Calculated properties

Q: What does DFT-PBEsol give for Pd2MnSn [Fm-3m]?
A: The lattice parameter a is 6.320 angstrom.
As measured, it has a = 6.38 Å (L21, 298 K).

Q: What does r2SCAN0 give for P-phase NaNbO3 [Pbcm]?
A: The lattice parameter a is 5.465 angstrom, the cell length b is 5.542 angstrom and the lattice constant c is 15.353 angstrom.
When it is measured, a = 3.915 Å (perovskite, on the paper's own axes).

Task: estimate the revPBE+D3 result for RbPb2Br5 [I4/mcm].
Answer: heat of formation -1.19 eV atom⁻¹

Task: estimate the r2SCAN+D3 result for B2 ScAl.
Answer: heat of formation -0.48 eV atom⁻¹